Task: estimate the PET-OMat-S (machine-learned potential) result for Ti<sub>4</sub>CuGa<sub>5</sub> in P4/m, no. 83.
Answer: energy of formation -0.41 eV per atom

Q: What does LAK give for SrCaAuAsO<sub>6</sub> in Cm, no. 8 (remark: doubtful: it includes the strain energy of another functional's geometry)?
A: The energy of formation is -1.96 eV per atom.

Task: estimate the DFT-r2SCAN result for IrNiCu<sub>2</sub>Ag<sub>3</sub> in Cm, no. 8.
Answer: energy of formation 0.28 eV per atom

Q: What does DFT-HSE06 give for FeCo<sub>3</sub>Pd<sub>2</sub> in P3m1, no. 156 (remark: doubtful: it includes the strain energy of another functional's geometry)?
A: The energy of formation is -0.14 eV per atom.

Q: What does DFT-PBEsol give for CaMg<sub>3</sub>Hg<sub>4</sub>As<sub>4</sub> in P1, no. 1?
A: The energy of formation is -0.31 eV per atom.

Q: What does DFT-HSE06 give for Ag<sub>2</sub>Nb<sub>3</sub>Se<sub>6</sub>Te in Amm2, no. 38 (remark: doubtful: it includes the strain energy of another functional's geometry)?
A: The energy of formation is -0.78 eV per atom.

Task: estimate the DFT-PBEsol result for ZrNiAl-type ScRuSi.
Answer: energy of formation -0.95 eV per atom

Q: What does r2SCAN+D3(BJ) give for ordered In<sub>2</sub>S<sub>1.5</sub>Se<sub>1.5</sub> in Pm, no. 6?
A: The energy of formation is -0.71 eV per atom.

Task: estimate the WC result for Ag<sub>2</sub>HgGeSSe<sub>3</sub> in Cm, no. 8 (remark: doubtful: it includes the strain energy of another functional's geometry).
Answer: energy of formation -0.17 eV per atom

Task: estimate the DFT-PBEsol result for Ca<sub>2</sub>Co<sub>2</sub>CuO<sub>5</sub> in Amm2, no. 38 (remark: doubtful).
Answer: energy of formation -1.66 eV per atom

Task: estimate the MS1 result for Au<sub>7</sub>Ag<sub>3</sub> in C2/m, no. 12 (remark: doubtful: it includes the strain energy of another functional's geometry).
Answer: energy of formation -0.05 eV per atom

Task: estimate the DFT-HSE06 result for TiTa<sub>2</sub>NbC<sub>4</sub> in I-4m2, no. 119 (remark: doubtful: it includes the strain energy of another functional's geometry).
Answer: energy of formation -0.84 eV per atom

Q: What does DFT-PBEsol give for Ba<sub>2</sub>H<sub>3</sub>I in P-3m1, no. 164?
A: The energy of formation is -0.99 eV per atom.

Task: estimate the optB88-vdW result for Mg<sub>8</sub>N<sub>4</sub>HF<sub>3</sub> in R-3m, no. 166 (remark: doubtful: it includes the strain energy of another functional's geometry).
Answer: energy of formation -1.81 eV per atom

Task: estimate the DFT (LDA) result for Sc<sub>4</sub>N<sub>2</sub>Se<sub>3</sub> in C2/m, no. 12 (remark: doubtful: it includes the strain energy of another functional's geometry).
Answer: energy of formation -1.89 eV per atom

Task: estimate the DFT-HSE06 result for Ta5WMo6 in Immm (remark: doubtful: it includes the strain energy of another functional's geometry).
Answer: energy of formation -0.20 eV per atom

Q: What does GAM give for AgHg<sub>2</sub>AlTe<sub>4</sub> in I-42m, no. 121?
A: The energy of formation is -0.05 eV per atom.

Q: What does PET-OMat-S (machine-learned potential) give for CsSnSb in P6<sub>3</sub>mc, no. 186?
A: The energy of formation is -0.35 eV per atom.

Task: estimate the SOGGA result for Ti<sub>6</sub>CSb<sub>2</sub> in Fm-3m, no. 225 (remark: doubtful: it includes the strain energy of another functional's geometry).
Answer: energy of formation -0.57 eV per atom

Task: estimate the rev-vdW-DF2 result for Zr2SO3I4 in P1 (remark: doubtful: it relaxed to a cell whose proportions differ from the given one's by over 8%).
Answer: energy of formation -1.54 eV per atom

Task: estimate the SCAN result for Ti<sub>2</sub>Si<sub>5</sub>C<sub>7</sub> in R3m, no. 160 (remark: doubtful: it includes the strain energy of another functional's geometry).
Answer: energy of formation -0.25 eV per atom

Task: estimate the PBEsol+D3 result for ordered In<sub>0.75</sub>Ga<sub>0.25</sub>Te<sub>0.125</sub>Se<sub>0.625</sub>S<sub>0.25</sub> in Cm, no. 8 (remark: doubtful: it includes the strain energy of another functional's geometry).
Answer: energy of formation -0.51 eV per atom

Q: What does DFT-PBEsol give for ordered ZnS<sub>0.75</sub>Te<sub>0.25</sub> in I-42m, no. 121?
A: The energy of formation is -0.69 eV per atom.

Task: estimate the DFT (LDA) result for ordered WSe<sub>0.5</sub>Te<sub>1.5</sub> in Pm, no. 6 (remark: doubtful: it includes the strain energy of another functional's geometry).
Answer: energy of formation -0.21 eV per atom